rhombohedral PdCuO2 (No. 166) by DFT (LDA) → minimum optical phonon frequency ω_min at the Γ point (imaginary modes negative) 153.0 cm-1
rhombohedral Sc2CdO4 (No. 160) by DFT-PBEsol → minimum optical phonon frequency ω_min at the Γ point (imaginary modes negative) 60.79 cm-1, average ε∞ 4.788, static refractive index n(0) averaged over directions 2.188, ne − no 0.024